DFT results

crystal, space group, case, method, remark, result
monoclinic barium lanthanum iron oxide Ba6La2Fe4O15, "Cc, no. 9", As_i, r2SCAN+U, -, binding energy Eb of one inserted As atom -2.89 eV; volume occupied by a single inserted As atom 26.9 Å3; change in total cell magnetisation on addition of one arsenic atom -1 μB
rhombohedral zirconium niobium carbide ZrNbC2, "R-3m, no. 166", As_i, DFT-r2SCAN, with one C atom pushed out of its site, binding energy Eb of one inserted As atom -5.94 eV; volume occupied by a single inserted As atom 25.3 Å3